A C-for-O substitution paired with a Cl-for-O substitution (C<sub>O</sub>–Cl<sub>O</sub>) in monoclinic ZrO<sub>2</sub> (charge 0, spin 1/2, on the O site with 4 Zr at a mean 2.21 Å and the O site with 3 Zr at a mean 2.09 Å, about C1 symmetry, nucleus: Zr with 5 O at 2.06 to 2.26 Å, 1 C at 2.31 Å and 1 Cl at 2.43 Å, 2.31 Å from the atom with the most spin) was studied in r2SCAN on HSE06 geometries (remark: this charge is never the stable one; the isotropic part is numerically unsure by about 3 MHz; the isotropic part lacks core polarization; in a test radical the isotropic part was over 25% off the all-electron value), where its a<sub>iso</sub>(⁹¹Zr) equals -10.2 MHz.